Simulation summary

Formula; Functional; Remark; Thermochemical threshold at 0 K [eV]
gas-phase dissociative electron attachment e⁻ + TaMeCl → TaCl + CH3⁻; B2GP-PLYP-D3(BJ)//ωB97X-D3(BJ); "not checked against measurements; includes a large, rough spin-orbit shift; a ground state's spin is unsure; spin-contaminated"; 3.06
the gas-phase dissociative electron attachment e⁻ + InF2Br → InFBr⁻ + F; B2GP-PLYP-D3(BJ)//ωB97X-D3(BJ); not checked against measurements; 1.07
dissociative electron ionisation of isolated SiH(NSi2H6) (products: SiH, rearranged NSi2H6⁺, 2 e⁻); r2SCAN-D4//ωB97X-D3(BJ); not checked against measurements; 10.40
gas-phase dissociative electron attachment e⁻ + HfCp2Me → HfCpMe⁻ + Cp; ωB97M-V//ωB97X-D3(BJ); not checked against measurements; 4.33
gas-phase dissociative ionization e⁻ + SiH2Me2 → SiH2Me + CH3⁺ + 2 e⁻; CCSD(T)//ωB97X-D3(BJ); not checked against measurements; 13.62
gas-phase reaction e + OsOF3 → OsF3 + O⁺ + 2e; PBE0-D3(BJ)//ωB97X-D3(BJ); not checked against measurements; 19.07
gas-phase dissociative electron attachment e⁻ + GeMe2Cl2 → GeMe2Cl + Cl⁻; r2SCAN-D4//ωB97X-D3(BJ); not checked against measurements; 0.65
gas-phase dissociative ionization e⁻ + BMeCl2 → BCl2⁺ + CH3 + 2 e⁻; CCSD(T)//ωB97X-D3(BJ); not checked against measurements; 11.84
gas-phase dissociative electron attachment e⁻ + BCl2(OSiMe3) → BCl2 + OSiMe3⁻; r2SCAN-D4//ωB97X-D3(BJ); not checked against measurements; 3.37
gas-phase ion-pair formation e⁻ + ZnEt(NH2) → ZnEt⁺ + NH2⁻ + e⁻; ωB97M-V//ωB97X-D3(BJ); not checked against measurements; 9.90
electron-attachment-induced fragmentation of vapor-phase MoH(CO)2 into Mo(CO)2⁻ and neutral H; B2GP-PLYP-D3(BJ)//ωB97X-D3(BJ); not checked against measurements; 1.38
the gas-phase dissociative ionization e⁻ + TiF2 → TiF + F⁺ + 2 e⁻; ωB97M-V//ωB97X-D3(BJ); not checked against measurements; 23.82